ZrPd3Au2 (Cmmm) was studied in DFT-r2SCAN, where its crystallographic density Dx equals 13.46 g/cm3, its average distance from each atom to its closest neighbor equals 2.821 Å, its a equals 4.085 Å, its b lattice parameter equals 12.38 Å, its cell parameter along the c axis equals 3.925 Å and its average Zr-site bond length (12 nearest neighbors) equals 2.844 Å.
Hf3TiS8 (R-3m) was studied in DFT (LDA) (remark: doubtful: it includes the strain energy of another functional's geometry), where its enthalpy of formation equals -1.69 eV/atom.